Task: estimate the WC result for SrFe₂C₂ (space group I4/mmm, no. 139).
Answer: near-Fermi-level density of states (DOS, window half-width ≈ 0.2 eV) 0.569 states/eV per atom

Task: estimate the DFT (LDA) result for LaIrCoO₆ (space group P312, no. 149).
Answer: magnetization M 0.3 μ_B/atom

Q: What does r2SCAN0 give for CsErS₂ (space group R3̄m, no. 166) (biaxially strained by +2.4% in the (0001) plane, cell otherwise fixed)?
A: The maximum local spin moment is 2.954 μB.

Task: estimate the MGGAC result for TmAgSe₂ (space group P4̄2₁m, no. 113).
Answer: calculated VBM–CBM gap 0.0 eV